Calculated properties

With r²SCAN, we obtain for LaYCuSi<sub>3</sub> [Fmmm, no. 69] a copper 3d occupation number per atom of 9.7, a centroid of the occupied Cu 3d PDOS (E<sub>F</sub> = 0) of -3.95 eV, a silicon 3p occupation number per atom of 3.0 and a centroid of the occupied Si 3p PDOS (E<sub>F</sub> = 0) of -3.43 eV.
With r²SCAN, we obtain for ReB2-type RuB2 [P63/mmc] a principal component of the electric field gradient at the ruthenium site of -4.53 ×10²¹ V/m², a quadrupole asymmetry parameter for ruthenium of 0.00, a magnitude of C<sub>Q</sub>(Ru) of 50.4 MHz, a Ru NQR frequency ν<sub>NQR</sub> (highest line) of 15.1 MHz, a principal component of the electric field gradient at the boron site of -0.51 ×10²¹ V/m² and a quadrupole asymmetry parameter for boron of 0.00.
Calculations on CsCeSeS [P-6m2] with r2SCAN+rVV10 yield an electron band mass of 1.30 m_0.
With r²SCAN, we obtain for BeCN2 [I-42d] an atomic volume of 9.4 Å^3/atom.
Calculations on Rb2NiPu3O12 [R-3m] with r²SCAN yield an electron band mass of 8.40 m_0.
Calculations on NaIO3 [P63] with r²SCAN yield an electron band mass of 1.50 m_0.
With r²SCAN, we obtain for SrHf<sub>4</sub>S<sub>8</sub> [R-3m, no. 166] a hafnium 5d occupation number per atom of 2.8, a sulfur 3p occupation number per atom of 4.7 and a centroid of the occupied S 3p PDOS (E<sub>F</sub> = 0) of -4.34 eV.
With r²SCAN, we obtain for Ca<sub>2</sub>Zn<sub>7</sub>Ga [P-4m2, no. 115] an unscreened Drude ħω_p of 6.48 eV, a lowest unscreened intraband plasma energy over electric-field directions of 5.63 eV, a lowest plasmon energy ħω_pl of 12.16 eV, a −ε<sub>1</sub>/ε<sub>2</sub> at 633 nm of 0.86, a solar absorptivity of the opaque material of 26 % and a visible transmittance T<sub>vis</sub> at a film thickness of 10 nm of 28 %.